Computed values

rhombohedral Cd5SeS4 (R3m) by r2SCAN meta-GGA → modulus of elasticity in shear 17 GPa, modulus of elasticity 46 GPa
hexagonal Th2AgZnSi2 (P-6m2), neutral vacant zinc site by r2SCAN+rVV10 → change in total cell magnetization due to one vacancy 0.00 Bohr magnetons
hexagonal MnFeGa (P63/mmc) by r2SCAN meta-GGA → maximum local magnetic moment 3.50 Bohr magnetons, spontaneous magnetization 1.74 T, Fermi-level spin polarization magnitude 70 %, energy by which FM order is favored over the best competing order 29 meV per magnetic atom
TaWO5 (C2/c) by r2SCAN+rVV10 → maximum local magnetic moment 0.37 Bohr magnetons, spontaneous magnetization 0.00 T, energy by which FM order is favored over the best competing order -26 meV per magnetic atom
Ni2Si (Pnma), (210) surface by RPBE → E_ad of H using RPBE -0.42 eV, ΔE_ads(CO) at the RPBE level -1.247 eV, RPBE-calculated ΔE_ads(H) − ΔE_ads(CO) 0.83 eV
orthorhombic Ca2Ir2Ga (Immm) by r2SCAN+rVV10 → magnetic moment per atom 0.00 μB per atom
Mg4In5Ga (P-1), (201) surface by r2SCAN meta-GGA → γ_surf 0.46 J/m2
rhombohedral Sc8CS4 (R-3m) by r2SCAN meta-GGA → compression modulus 86 GPa
8H-carborundum (P63mc), substitutional iron impurity at the silicon site by r2SCAN, against HSE06's band edges → donor level below the CBM 1.71 eV, acceptor level position above E_v 1.50 eV, energy separation between the deepest defect level and the nearest band edge 1.15 eV
Sc2AuZn16 (R3m), (0001) surface by r2SCAN meta-GGA → γ_surf 1.10 J/m2
monoclinic Lu7Y8CoO16(O2)8 (Cm) by r2SCAN meta-GGA → volume 12.3 Å³ per atom
Ba24Pt3Ti20SiO72 (P3m1) by HSE06 hybrid DFT → theoretical E_g (with SOC) 3.37 eV
tetragonal AgCd2AlS4(101) surface (I-42m) by r2SCAN meta-GGA (remark: may be polar) → γ_surf 0.69 J/m2
triclinic CdZn15Nb8N24 (P1) by r2SCANh → theoretical E_g (with SOC) 3.04 eV, mass density 5.93 g/cc, formation energy with respect to competing phases 11 meV per atom
monoclinic Sr15AgCu8O24 (C2) by r2SCAN+U → mass density 5.56 g/cc, formation energy with respect to competing phases 16 meV per atom
rhombohedral ZnIn2SnO6 (R3) by r2SCAN meta-GGA → magnetic moment per atom 0.00 μB per atom